First-principles data

crystal; space group; case; functional; remark; result
PtBaTeS6; P312; -; hybrid DFT (HSE06); -; calculated bandgap energy 1.41 eV
AlGaIr2Zr2; P-6m2; -; HSE03; -; calculated bandgap energy 0.00 eV
Al5CuRu5Nb; I-4m2; -; HSEsol+SOC; -; density of states within about 0.4 eV of the Fermi energy 0.235 states/eV per atom
Sr4Ca2SnGeSe8; C2/m; +2.4% shear strain between [001] and [010]; hybrid DFT (HSE06); -; calculated bandgap energy 2.28 eV
C10H10Cl2HgN6O2; P-1; at 3 GPa; r2SCAN+rVV10; -; electron band mass 4.85 m₀
Zr6Ag7F31; R-3; [11-20] axis strained uniaxially by +1%; hybrid DFT (HSE06); -; electron band mass 0.72 m₀
WY6S12; R-3; (0001) in-plane biaxial strain of -2.4%, no out-of-plane cell relaxation; DFT (r2SCAN); -; "reciprocal of the direction-averaged inverse hole effective mass 0.670 m₀; strain energy per atom 15.65 meV/atom; mean in-plane normal stress in the tension-positive convention -4.635 GPa"
Al3CuNb2; R-3m; -; MACE-MPA-0 (machine-learned potential); -; volume 15.3 A^3/atom
Y2Cu2Al; Cmmm; -; AM05; -; density of states within about 0.2 eV of the Fermi energy 0.748 states/eV per atom
V2SnS5Te; P3m1; ε_biax = +0.5% in the (0001) plane; r2SCAN+D3(BJ); -; volume 20.4 A^3/atom
Ga5PAs3Sb; Imm2; -; HSE12s+SOC; -; volume 23.5 A^3/atom
W10O29; P2/m; +1.2% shear strain between [001] and [010]; hybrid DFT (HSE06); doubtful: the cells may differ in a second way, such as a distortion that only some of them made, so their differences needn't come from the stated change; strain energy per atom -0.350 meV/atom
ordered GaAs0.5Sb0.5; R3m; ε_biax = -1% in the (10-10) plane; DFT-PBEsol; -; "lattice parameter c 40.42 Å; theoretical density 5.522 g/cm³; mean nearest-neighbour distance 2.502 Å; minimum distance from Ga to its nearest neighbors 2.434 Å; distance from Ga to its farthest first-shell neighbor 2.630 Å; relative change in the (10-10) interplanar spacing 0.689 %"
Pb2FeLiO6; I4/m; -; DFT (r2SCAN); -; magnetic moment 0.18 μ_B/atom
ethenetetracarbonitrile (C6N4); P21/c; -; DD-PBE0; -; calculated bandgap energy 4.87 eV
Li9NTe3; Pm-3m; -; DFT-PBEsol; -; volume 16.9 A^3/atom
Ni4NbZr2Si4; Imm2; -; MACE-MPA-0 (machine-learned potential); -; lowest Γ-point phonon frequency excluding acoustic modes (imaginary reported as negative) 104.4 1/cm
ditellurium iodide (Te2I); C2/m; +2.25% [001]/[010] shear strain; rev-vdW-DF2; doubtful: the gap is so narrow that the bands may be crossed or inverted; calculated smallest direct gap 0.466 eV
AlRu4Nb; F-43m; -; DFT-PBEsol; -; "density of states within about 0.2 eV of the Fermi energy 1.107 states/eV per atom; G_VRH 52.31 GPa; isotropic Young's modulus in the Voigt–Reuss–Hill (VRH) scheme 146.9 GPa; stiffness matrix element C11 291.0 GPa; stiffness matrix element C12 237.1 GPa; stiffness matrix element C44 81.31 GPa"
HfV2NiSi4; Pm; -; DFT (r2SCAN); -; volume 13.7 A^3/atom
Ga2BAs3; Cmc21; -; DFT-PBEsol; doubtful: the gap is so narrow that the bands may be inverted; reciprocal of the direction-averaged inverse hole effective mass 0.147 m₀
Cl; C2/m; -; DD-RSH-CAM; -; calculated bandgap energy 6.19 eV
C26H26Br2N2O3; P-1; -; PBEsol+D3(BJ); doubtful; electron band mass 6.33 m₀
Nb2Y5O12; C2/m; ε_biax = +1% in the (001) plane; DFT (r2SCAN); -; "a-axis lattice constant 12.47 Å; cell parameter along the b axis 5.921 Å; lattice parameter c 7.329 Å; theoretical density 5.298 g/cm³; mean nearest-neighbour distance 2.133 Å; minimum distance from Y to its nearest neighbors 2.246 Å"